Calculated properties

adsorbed HCl on a bare β-Ga2O3 (010) surface, coverage 0.73 per nm², reacted: split into Cl (on Ga) and H (on O), 1 Cl-H bond opened | HSE06-D3//r2SCAN+rVV10 (remark: not checked against measurements; the surface is metastable, as it has a lower form; other products may be lower) | adsorption energy of the reacted state relative to the gas-phase molecule (negative if exothermic) -3.03 eV
GaEt3 adsorbed on bare W(110), coverage 0.88 per nm², reacted: split into GaC4H10 (on W) and C2H5 (on W), 1 Ga-C bond opened | rev-vdW-DF2 (remark: the same calculation in r2SCAN+rVV10 missed its lab check; other products may be lower) | adsorption energy of the reacted state relative to the gas-phase molecule (negative if exothermic) -2.97 eV